Simulation summary

formula, space group, method, remark, result
monoclinic Au2ZnGeS3Te, "Cm, monoclinic", SevenNet-0 (machine-learned potential), doubtful: it relaxed to a cell whose proportions differ from the given one's by over 8%, "Hill shear modulus 6.23 GPa; Young's modulus E in the Hill approximation 16.96 GPa; Poisson's ratio (Voigt–Reuss–Hill average) 0.360; longitudinal wave velocity of the polycrystalline aggregate 2.155 km/s; speed of sound (shear waves, polycrystal) 1.007 km/s; Debye temperature (elastic) 114.6 K"
TaNi, Cmcm, PET-OMat-S (machine-learned potential), -, "Hill shear modulus 40.92 GPa; Young's modulus E in the Hill approximation 114.8 GPa; Poisson's ratio (Voigt–Reuss–Hill average) 0.403; longitudinal wave velocity of the polycrystalline aggregate 4.285 km/s; speed of sound (shear waves, polycrystal) 1.729 km/s; Debye temperature (elastic) 238.9 K"
hexagonal Ca2Zn2Sb2O, "P6_3/mmc, hexagonal", PET-OMAD-S (machine-learned potential), -, Hill shear modulus 26.61 GPa; Young's modulus E in the Hill approximation 69.07 GPa; single-crystal elastic constant C11 101.2 GPa; single-crystal elastic constant C12 55.03 GPa; single-crystal elastic constant C13 33.79 GPa; single-crystal elastic constant C33 76.68 GPa
MgNi3Ag2, P-3m1, PET-OMat-S (machine-learned potential), -, Hill shear modulus 29.04 GPa; Young's modulus E in the Hill approximation 80.65 GPa; single-crystal elastic constant C11 208.4 GPa; single-crystal elastic constant C12 91.61 GPa; single-crystal elastic constant C13 61.94 GPa; single-crystal elastic constant C33 240.4 GPa
SrAgAuAl3, P63/mmc, PET-OMAD-S (machine-learned potential), -, Hill shear modulus 43.66 GPa; Young's modulus E in the Hill approximation 110.5 GPa; frequency of the highest optical mode at Γ in the computed cell 361.2 cm-1; enthalpy of mixing ΔH_mix from the P6/mmm end members SrAg2Al3 and SrAu2Al3 -0.674 meV per atom; Poisson's ratio (Voigt–Reuss–Hill average) 0.265; longitudinal wave velocity of the polycrystalline aggregate 4.514 km/s
orthorhombic BaCa2ZnO4, "Cmmm, orthorhombic", rigid-ion Morse (force field), -, "Hill shear modulus 47.13 GPa; Young's modulus E in the Hill approximation 122.7 GPa; frequency of the highest optical mode at Γ in the computed cell 563.1 cm-1; Poisson's ratio (Voigt–Reuss–Hill average) 0.302; longitudinal wave velocity of the polycrystalline aggregate 5.641 km/s; speed of sound (shear waves, polycrystal) 3.005 km/s"
orthorhombic Ga3AlPBi3, "Pmm2, orthorhombic", PET-MAD-S 1.6 (machine-learned potential), -, "Hill shear modulus 29.34 GPa; Young's modulus E in the Hill approximation 73.04 GPa; frequency of the highest optical mode at Γ in the computed cell 338.5 cm-1; Poisson's ratio (Voigt–Reuss–Hill average) 0.245; longitudinal wave velocity of the polycrystalline aggregate 3.663 km/s; speed of sound (shear waves, polycrystal) 2.130 km/s"
Al2SnGeSe3S, Cm, PET-MAD-S 1.6 (machine-learned potential), -, "Hill shear modulus 19.79 GPa; Young's modulus E in the Hill approximation 49.45 GPa; frequency of the highest optical mode at Γ in the computed cell 453.0 cm-1; Poisson's ratio (Voigt–Reuss–Hill average) 0.249; longitudinal wave velocity of the polycrystalline aggregate 3.689 km/s; speed of sound (shear waves, polycrystal) 2.131 km/s"
tetragonal CuTlSe2, "P-4m2, tetragonal", DFT (LDA), -, Hill shear modulus 19.86 GPa; Young's modulus E in the Hill approximation 54.01 GPa; single-crystal elastic constant C11 96.01 GPa; single-crystal elastic constant C12 40.68 GPa; single-crystal elastic constant C13 56.31 GPa; single-crystal elastic constant C33 78.90 GPa
CsRb5Au4I2, C2, MACE-MPA-0 (machine-learned potential), -, Hill shear modulus 5.41 GPa; Young's modulus E in the Hill approximation 13.87 GPa; frequency of the highest optical mode at Γ in the computed cell 86.89 cm-1; enthalpy of mixing ΔH_mix from the Immm end members Cs3Au2I and Rb3Au2I 2.023 meV per atom; Poisson's ratio (Voigt–Reuss–Hill average) 0.280; longitudinal wave velocity of the polycrystalline aggregate 1.935 km/s
Ag2Ir5, I4/mmm, PET-MAD-S 1.6 (machine-learned potential), -, Hill shear modulus 105.0 GPa; Young's modulus E in the Hill approximation 266.8 GPa; single-crystal elastic constant C11 408.5 GPa; single-crystal elastic constant C12 90.29 GPa; single-crystal elastic constant C13 126.1 GPa; single-crystal elastic constant C33 261.7 GPa
cubic Ge5Sb3, "Pm-3m, cubic", MACE-MPA-0 (machine-learned potential), -, "Hill shear modulus 29.50 GPa; Young's modulus E in the Hill approximation 75.49 GPa; frequency of the highest optical mode at Γ in the computed cell 136.2 cm-1; Poisson's ratio (Voigt–Reuss–Hill average) 0.280; longitudinal wave velocity of the polycrystalline aggregate 3.874 km/s; speed of sound (shear waves, polycrystal) 2.143 km/s"